Compound  Space group  Case  Functional  Remark  Defect formation enthalpy ΔHf [eV]
Sc2TaRh9  P4/mmm, tetragonal  neutral vacancy on the Rh sublattice (V_{Rh}) (site 1 of 4), relative to the pure elements, supercell of 48 atoms  r2SCAN+SOC  doubtful: it includes the strain energy of another functional's geometry  2.50
Ba2YB2O6Cl  P21/m, monoclinic  neutral vacancy on the O sublattice (V_{O}) (site 3 of 4), relative to the pure elements, supercell of 48 atoms  MACE-MPA-0+D3(BJ) (machine-learned potential)  -  6.17
HfCoAl5  P4/mmm, tetragonal  neutral vacancy on the Al sublattice (V_{Al}) (11-fold site), relative to the pure elements, supercell of 28 atoms  vdW-DF-cx  doubtful: it includes the strain energy of another functional's geometry  1.99
Ba2GeTe5  Cm  neutral Te vacancy (site 2 of 4), 32-atom cell, from the pure elements  DFT (r2SCAN)  doubtful: it includes the strain energy of another functional's geometry  0.09